First-principles data

With SCAN, we obtain for marcasite-type ruthenium diantimonide ((001) biaxial strain, ε_∥ = +2.4%, ε_⊥ = 0) a total energy per atom referenced to zero strain of 25.61 meV atom⁻¹ and a mean in-plane normal stress in the tension-positive convention of 7.642 GPa.

With MACE-MPA-0 (machine-learned potential), we obtain for orthorhombic Ta2Mo2Co11Ni in Amm2 (-2.25% (001) biaxial strain) a total energy per atom referenced to zero strain of 16.42 meV atom⁻¹ and a mean in-plane normal stress in the tension-positive convention of -10.08 GPa.

With PET-MAD-S 1.6 (machine-learned potential), we obtain for AlB2-type zirconium boride (-3.6% (0001) biaxial strain) a total energy per atom referenced to zero strain of 33.46 meV atom⁻¹ and a mean in-plane normal stress in the tension-positive convention of -15.89 GPa.

Calculations on rhombohedral Ge3Si3N8 in R-3m (+1.2% strain applied along the [0001] axis) with PET-OMAD-S (machine-learned potential) yield a total energy per atom referenced to zero strain of 2.429 meV atom⁻¹ and a uniaxial stress σ (positive in tension) of 7.091 GPa.

With PBEsol+D3(BJ), we obtain for CdI2-type stannic selenide (-1% (0001) biaxial strain) a total energy per atom referenced to zero strain of 1.777 meV atom⁻¹ and a mean in-plane normal stress in the tension-positive convention of -1.201 GPa.

Calculations on zincblende gallium monophosphide (+2.4% (001) biaxial strain) with MACE-MPA-0 (machine-learned potential) yield a total energy per atom referenced to zero strain of 8.860 meV atom⁻¹ and a mean in-plane normal stress in the tension-positive convention of 2.806 GPa.

With HSE06 hybrid DFT, we obtain for orthorhombic Ta2O5 (ditantalum pentoxide) in Pmmn (+0.75% (001) biaxial strain) (remark: doubtful: it includes the strain energy of another functional's geometry) a total energy per atom referenced to zero strain of 3.145 meV atom⁻¹.

Calculations on Zn2SSe in P3m1 (+3% biaxial strain in the (0001) plane) with SevenNet-0 (machine-learned potential) yield a total energy per atom referenced to zero strain of 14.14 meV atom⁻¹ and a mean in-plane normal stress in the tension-positive convention of 3.316 GPa.